When a parallel bilayer of WSi$_2$N$_4$ sliding from AbBcBbA BcCaCcB to AbBcBbA CaAbAaC stacking (layers pressed together at 2 GPa, registry given from bottom to top, anions as capital letters) is calculated with r2SCAN+rVV10 (remark: not checked against measurements), the C11 component of the monolayer's 2D stiffness tensor is 601.3 N/m and the C12 component of the monolayer's 2D stiffness tensor is 168.4 N/m.